Simulation summary

## Ca4Bi2O (space group I4/mmm), +4.5% biaxial strain in the (100) plane, other dimensions held
AM05 results
m<sub>h</sub>* (harmonic average over directions): 0.145 m0